Q: What does harmonic transition-state theory on rev-vdW-DF2 give for the reaction Mo((CH3)3CN)2(N(CH3)2)2* → Mo((CH3)3CN)2(CH3NCH2)(N(CH3)2)* + H* on Mo(321) (remark: this method missed its lab check on barriers; only an estimate, as no saddle converged; further bonds break past the saddle)?
A: The log10 of the forward rate constant in s⁻¹ (200 °C) is 9.2, the log10 of the forward rate constant in s⁻¹ (300 °C) is 9.7, the log10 of the forward rate constant in s⁻¹ (400 °C) is 10.1, the log10 of the backward rate constant in s⁻¹ (300 °C, per site at unit coverages) is -3.9 and the log10 of the reaction probability per collision from the gas (300 °C) is 0.0.

Q: What does harmonic transition-state theory on RPBE//rev-vdW-DF2 give for the reaction Ti(CH3)(Cp)* → Ti(CH3)* + (Cp)* on N/Ti-terminated TiN(100) (remark: only an estimate, as no saddle converged)?
A: The log10 of the forward rate constant in s⁻¹ (200 °C) is -14.4, the log10 of the forward rate constant in s⁻¹ (300 °C) is -9.6, the log10 of the forward rate constant in s⁻¹ (400 °C) is -6.1 and the log10 of the backward rate constant in s⁻¹ (300 °C, per site at unit coverages) is 8.0.

Task: estimate the harmonic transition-state theory on RPBE//rev-vdW-DF2 result for the reaction Ru(EtCp)(dmpd)* → Ru(cyclo[C(CH2CH3)CCHCHCH])(dmpd)* + H* on Ru(10-15) (dmpd: 2,4-dimethylpentadienyl) (remark: the barrier may be far too high, as the path may not begin at the reactant's lowest pose).
Answer: log10 of the forward rate constant in s⁻¹ (200 °C) 2.8, log10 of the forward rate constant in s⁻¹ (300 °C) 4.6, log10 of the forward rate constant in s⁻¹ (400 °C) 5.8, log10 of the backward rate constant in s⁻¹ (300 °C, per site at unit coverages) -3.3 and log10 of the reaction probability per collision from the gas (300 °C) -0.1

Q: What does harmonic transition-state theory on optB88-vdW//rev-vdW-DF2 give for CH$_3$CHCH$_2$(ads) → CH$_2$CHCH$_2$(ads) + H(ads) on Al-terminated θ-phase CuAl$_2$(001) (remark: the same calculation in rev-vdW-DF2 missed its lab check on barriers)?
A: The log10 of the forward rate constant in s⁻¹ (200 °C) is 0.8, the log10 of the forward rate constant in s⁻¹ (300 °C) is 2.9, the log10 of the forward rate constant in s⁻¹ (400 °C) is 4.4, the log10 of the backward rate constant in s⁻¹ (300 °C, per site at unit coverages) is 3.7 and the log10 of the reaction probability per collision from the gas (300 °C) is -4.8.

Q: What does harmonic transition-state theory on optB88-vdW//rev-vdW-DF2 give for CH$_2$CHCHCH(a) → CHCHCHCH(a) + H(a) on the Si-terminated (111) face of TiSi$_2$, Strukturbericht C54 (remark: the same calculation in rev-vdW-DF2 missed its lab check on barriers; the surface itself rearranges)?
A: The log10 of the forward rate constant in s⁻¹ (200 °C) is 3.3, the log10 of the forward rate constant in s⁻¹ (300 °C) is 5.0, the log10 of the forward rate constant in s⁻¹ (400 °C) is 6.3 and the log10 of the backward rate constant in s⁻¹ (300 °C, per site at unit coverages) is 5.4.

Task: estimate the harmonic transition-state theory on r2SCAN+rVV10//rev-vdW-DF2 result for H abstraction from adsorbed cyclo[CCHCHCHCHCH] giving adsorbed cyclo[CCCHCHCHCH] and adsorbed H on Ru/Si-terminated CsCl-type RuSi(110) (remark: the same calculation in rev-vdW-DF2 missed its lab check on barriers).
Answer: log10 of the forward rate constant in s⁻¹ (200 °C) 3.9, log10 of the forward rate constant in s⁻¹ (300 °C) 5.6, log10 of the forward rate constant in s⁻¹ (400 °C) 6.7 and log10 of the backward rate constant in s⁻¹ (300 °C, per site at unit coverages) 9.3

Q: What does harmonic transition-state theory on rev-vdW-DF2 give for the reaction HI* → H* + I* on Si-terminated tetragonal MoSi2(112) precovered with 14.5 O per nm² (1.24 nm² cell) (remark: this method missed its lab check on clean surfaces' barriers; the surface itself rearranges; the layer has a lower arrangement that the search missed; may include a further rebuilding of the surface)?
A: The log10 of the forward rate constant in s⁻¹ (200 °C) is 11.4, the log10 of the forward rate constant in s⁻¹ (300 °C) is 11.7 and the log10 of the forward rate constant in s⁻¹ (400 °C) is 11.8.

Q: What does harmonic transition-state theory on optB88-vdW//rev-vdW-DF2 give for BF* dissociation to B* and F* on the Ir(111) surface (remark: the same calculation in rev-vdW-DF2 missed its lab check on barriers)?
A: The log10 of the forward rate constant in s⁻¹ (200 °C) is -15.5, the log10 of the forward rate constant in s⁻¹ (300 °C) is -10.5, the log10 of the forward rate constant in s⁻¹ (400 °C) is -7.1 and the log10 of the backward rate constant in s⁻¹ (300 °C, per site at unit coverages) is 8.2.

Task: estimate the harmonic transition-state theory on r2SCAN+rVV10//rev-vdW-DF2 result for the reaction Rh(hfac)(CO)2* → Rh(CF3C(O)CC(CF3)O)(CO)2* + H* on Rh(111) (hfac: hexafluoroacetylacetonate) (remark: the same calculation in rev-vdW-DF2 missed its lab check on barriers; the slab's lower magnetic state isn't used).
Answer: log10 of the forward rate constant in s⁻¹ (200 °C) -0.8, log10 of the forward rate constant in s⁻¹ (300 °C) 1.7, log10 of the forward rate constant in s⁻¹ (400 °C) 3.5, log10 of the backward rate constant in s⁻¹ (300 °C, per site at unit coverages) 2.7 and log10 of the reaction probability per collision from the gas (300 °C) 0.0

Q: What does harmonic transition-state theory on RPBE//rev-vdW-DF2 give for the reaction Ni(Me-amd)* → Ni* + Me-amd* on Al/Ni-terminated NiAl(110) precovered with 5.3 Al(CH3) per nm² (0.94 nm² cell, Me-amd: N,N'-dimethylacetamidinate) (remark: an adsorbed state may be short-lived; the saddle has no imaginary mode on a rigid slab)?
A: The log10 of the forward rate constant in s⁻¹ (200 °C) is 8.2, the log10 of the forward rate constant in s⁻¹ (300 °C) is 9.0, the log10 of the forward rate constant in s⁻¹ (400 °C) is 9.5 and the log10 of the backward rate constant in s⁻¹ (300 °C, per site at unit coverages) is 3.9.

Task: estimate the harmonic transition-state theory on RPBE//rev-vdW-DF2 result for the elementary step CH$_3$CH(CH$_3$)NCHCNCH(CH$_3$)CH$_3$* + * → CH$_3$CH(CH$_3$)NCHC* + CH$_3$CH(CH$_3$)N* on Si-terminated CoSi$_2$(111).
Answer: log10 of the forward rate constant in s⁻¹ (200 °C) 0.7, log10 of the forward rate constant in s⁻¹ (300 °C) 2.9, log10 of the forward rate constant in s⁻¹ (400 °C) 4.4 and log10 of the backward rate constant in s⁻¹ (300 °C, per site at unit coverages) 5.6

Q: What does harmonic transition-state theory on RPBE//rev-vdW-DF2 give for the step in which adsorbed WCl$_6$ and adsorbed SiCl$_3$ react to give adsorbed WCl$_5$ and adsorbed SiCl$_4$ on Si-terminated tetragonal WSi$_2$(112) (remark: a lower path, on which other bonds change too, may exist; a much lower path may exist; DFT didn't follow the whole path; further bonds break past the saddle)?
A: The log10 of the forward rate constant in s⁻¹ (200 °C, per site at unit coverages) is -23.6, the log10 of the forward rate constant in s⁻¹ (300 °C, per site at unit coverages) is -17.4, the log10 of the forward rate constant in s⁻¹ (400 °C, per site at unit coverages) is -13.0 and the log10 of the backward rate constant in s⁻¹ (300 °C, per site at unit coverages) is -13.9.